1. La5Sn2O12 (C2/m), neutral O vacancy (site 3 of 4), 38-atom cell, from the pure elements: DFT (r2SCAN) (remark: doubtful: it includes the strain energy of another functional's geometry) ΔE_f -0.1 eV
2. ordered RuCl2.5I0.5 (No. 38), neutral Cl monovacancy (site 2 of 3), 32-atom simulation cell, with respect to the elemental phases: HSE06+D3(BJ) (remark: doubtful: it includes the strain energy of another functional's geometry) ΔE_f 2.5 eV
3. Mn3Cu3Se8 (R-3m), neutral Cu vacancy (6-fold site), 28-atom cell, from the pure elements: SevenNet-l3i5 (machine-learned potential) ΔE_f 0.7 eV
4. Ti2WHfO8 (No. 65), neutral Hf antisite on the Ti site, 24-atom simulation cell, with respect to the elemental phases: LAK (remark: doubtful: it includes the strain energy of another functional's geometry) ΔE_f -0.9 eV
5. Ga6InP7 (No. 44), neutral interstitial P, 28-atom simulation cell, with respect to the elemental phases: SevenNet-l3i5 (machine-learned potential) ΔE_f 2.3 eV
6. Ti2BN (Cmcm), neutral B-on-N antisite, 32-atom cell, from the pure elements: DFT (r2SCAN) ΔE_f 2.7 eV
7. Sn3Ge4Se2Te5 (No. 8), neutral Ge monovacancy (site 1 of 4), 42-atom simulation cell, with respect to the elemental phases: hybrid DFT (HSE06) (remark: doubtful: it includes the strain energy of another functional's geometry) ΔE_f 0.4 eV
8. Zr2C (No. 164), neutral C monovacancy, 27-atom cell, C-rich growth conditions: DFT-PBEsol ΔE_f 2.6 eV
9. Al2Ti5N3 (No. 166), neutral Al antisite on the N site (site 1 of 2), 40-atom simulation cell, with respect to the elemental phases: OFR2 (remark: doubtful: it includes the strain energy of another functional's geometry) ΔE_f 8.9 eV
10. SrBi2O6 (P63/mcm), neutral O vacancy, 36-atom cell, from the pure elements: MS0 (remark: doubtful: it includes the strain energy of another functional's geometry) ΔE_f 1.7 eV
11. SrRh2P2 (P3221), neutral Rh vacancy (site 1 of 2), 30-atom cell, from the pure elements: DFT (r2SCAN) ΔE_f 2.9 eV
12. BiSn2In9 (No. 123), neutral In antisite on the Sn site, 24-atom simulation cell, with respect to the elemental phases: DFT (r2SCAN) ΔE_f -0.3 eV
13. Sc5Si2Bi (No. 69), neutral Si antisite on the Bi site, 32-atom simulation cell, with respect to the elemental phases: hybrid DFT (HSE06) (remark: doubtful: it includes the strain energy of another functional's geometry) ΔE_f 0.1 eV
14. VMo2CrN4 (P3m1), neutral V-on-Mo antisite (site 1 of 2), 32-atom cell, from the pure elements: DFT-PBEsol (remark: doubtful: the cells may differ in a second way, such as a distortion that only some of them made, so their differences needn't come from the stated change) ΔE_f -1.8 eV
15. Ba3MgTaNbO9 (P3m1), neutral Ba vacancy (site 3 of 3), 30-atom cell, from the pure elements: optPBE-vdW (remark: doubtful: it includes the strain energy of another functional's geometry) ΔE_f 9.0 eV
16. AlIn6As2Sb5 (No. 8), neutral In monovacancy (site 4 of 6), 42-atom simulation cell, with respect to the elemental phases: DFT (LDA) (remark: doubtful: it includes the strain energy of another functional's geometry) ΔE_f 2.5 eV
17. Ni8Pt3Mn (No. 10), neutral Ni antisite on the Pt site (next to 12 Ni), 24-atom simulation cell, with respect to the elemental phases: hybrid DFT (HSE06) (remark: doubtful: it includes the strain energy of another functional's geometry) ΔE_f 0.4 eV
18. KAcCl4 (P4/mmm), neutral Cl vacancy, 24-atom cell, from the pure elements: hybrid DFT (HSE06) (remark: doubtful: it includes the strain energy of another functional's geometry) ΔE_f 4.5 eV
19. GaIn7Te3Se5 (No. 156), neutral In monovacancy (site 2 of 7), 48-atom simulation cell, with respect to the elemental phases: rVV10 ΔE_f 1.7 eV
20. CdHgSeTe (No. 160), neutral Te antisite on the Hg site, 28-atom simulation cell, with respect to the elemental phases: PET-OMat-S (machine-learned potential) ΔE_f 1.3 eV
21. Ga2In3P4As (No. 8), neutral Cu in an interstitial position, 30-atom simulation cell, with respect to the elemental phases: SCAN+rVV10 (remark: doubtful: it includes the strain energy of another functional's geometry) ΔE_f 1.8 eV
22. Zn5CdS4Te2 (No. 156), neutral Te antisite on the Zn site (site 4 of 5), 36-atom simulation cell, with respect to the elemental phases: PET-MAD-S 1.6 (machine-learned potential) ΔE_f 3.4 eV
23. In2Zr8C3N3 (No. 164), neutral N monovacancy (site 2 of 2), 48-atom simulation cell, with respect to the elemental phases: hybrid DFT (HSE06) (remark: doubtful: it includes the strain energy of another functional's geometry) ΔE_f 4.1 eV
24. RhPoBr, neutral Po monovacancy in a sheet, 36-atom simulation cell, with respect to the elemental phases: DFT (LDA) (remark: doubtful: it includes the strain energy of another functional's geometry) ΔE_f 2.8 eV